| compound | space group | system | functional | workfunction [eV] |
|---|---|---|---|---|
| NiBa2Si3(10-10) | P-62m, hexagonal | no spin | r2SCAN | 3.1 |